First-principles data

compound  symmetry  method  result
rhombohedral Mg2TlIn  No. 166  r²SCAN  σ_abs/V for a small spherical nanoparticle in water at λ = 400–700 nm 8.3 μm²/μm³; σ_abs/V for a small spherical nanoparticle in water at λ = 700–1350 nm 2.3 μm²/μm³
monoclinic CoSn2 (cobalt distannide)  No. 12  r²SCAN  magnitude of the Co spin magnetic moment with spin-orbit coupling 1.11 Bohr magnetons; total spin moment M_spin with spin–orbit coupling (SOC) 0.88 μB per formula unit